CaZn2 [Imma], relaxed using the r2SCAN functional, a the shortest axis and c the longest | r2SCAN + Boltzmann transport with a constant relaxation time (remark: this method missed its lab check on Hall coefficients for a constant mean free path; the mean Hall coefficient's sign depends on the scattering that is assumed) | ordinary weak-field Hall coefficient at 295 K (negative if electron-like) (field along a): -1.68 ×10⁻¹⁰ m³/C | ordinary weak-field Hall coefficient at 295 K (negative if electron-like) (field along b): 1.64 ×10⁻¹⁰ m³/C | ordinary weak-field Hall coefficient at 295 K (negative if electron-like) (field along c): 2.42 ×10⁻¹⁰ m³/C | ordinary weak-field Hall coefficient at 295 K (negative if electron-like) (averaged over directions): 0.793 ×10⁻¹⁰ m³/C
LaTe2 [Pma2], r2SCAN structure, axes b < a < c | LAK + Boltzmann transport with a constant relaxation time (remark: the same calculation in r2SCAN missed its lab check on Hall coefficients for a constant mean free path; without dispersion, so weakly bound layers or chains may lie too far apart; its Fermi surface is small, so slight doping could change this greatly; so anisotropic that a polycrystal's value can lie far from the mean) | ordinary weak-field Hall coefficient at 295 K (negative if electron-like) (field along a): -882 ×10⁻¹⁰ m³/C | ordinary weak-field Hall coefficient at 295 K (negative if electron-like) (field along b): -436 ×10⁻¹⁰ m³/C | ordinary weak-field Hall coefficient at 295 K (negative if electron-like) (field along c): 130 ×10⁻¹⁰ m³/C | ordinary weak-field Hall coefficient at 295 K (negative if electron-like) (averaged over directions): -396 ×10⁻¹⁰ m³/C
platinum cobaltate [R-3m], relaxed using the r2SCAN functional | r2SCAN with spin–orbit coupling + Boltzmann transport with a constant mean free path (remark: the same calculation in r2SCAN missed its lab check; the mean Hall coefficient's sign depends on the scattering that is assumed; may not be converged; so anisotropic that a polycrystal's value can lie far from the mean; numerically unsure, as it hardly conducts in one direction) | ordinary weak-field Hall coefficient at 295 K (negative if electron-like) (field along a): -0.818 ×10⁻¹⁰ m³/C | ordinary weak-field Hall coefficient at 295 K (negative if electron-like) (field along c): -2.21 ×10⁻¹⁰ m³/C | ordinary weak-field Hall coefficient at 295 K (negative if electron-like) (averaged over directions): -1.28 ×10⁻¹⁰ m³/C
NaBa2O [Cmme], r2SCAN structure, axes a < c < b | LAK + Boltzmann transport with a constant relaxation time (remark: the same calculation in r2SCAN missed its lab check on Hall coefficients for a constant mean free path; without dispersion, so weakly bound layers or chains may lie too far apart) | ordinary weak-field Hall coefficient at 295 K (negative if electron-like) (field along a): 5.49 ×10⁻¹⁰ m³/C | ordinary weak-field Hall coefficient at 295 K (negative if electron-like) (field along b): -4.54 ×10⁻¹⁰ m³/C | ordinary weak-field Hall coefficient at 295 K (negative if electron-like) (field along c): -6.43 ×10⁻¹⁰ m³/C | ordinary weak-field Hall coefficient at 295 K (negative if electron-like) (averaged over directions): -1.83 ×10⁻¹⁰ m³/C